r²SCAN predicts that Na3TmBi2S6 (C2/m) has a hole effective mass at 2° from the a axis of 0.35 m0, a m$_h$* (∥ b) of 0.81 m0 and a hole effective mass at 2° from the normal to the ab plane of 2.1 m0.
r²SCAN predicts that ZnCe$_2$SrN$_4$ (Cmcm, #63) has a m$_h$* along a of 0.97 m0, a m$_h$* (∥ b) of 1.4 m0 and a hole eff. mass (c direction) of 6.6 m0.
r²SCAN gives Si-wadeite (potassium tetrasilicate) an ab-plane hole mass of 4.1 m0 and a hole eff. mass (c direction) of 1.6 m0.
r2SCAN+rVV10 gives LiSr2YTe4 (P2/m) a hole effective mass at 4° from the normal to the bc plane of 0.64 m0, a m$_h$* (∥ b) of 0.68 m0 and a valence-band hole effective mass at an angle of 4° to c of 0.91 m0.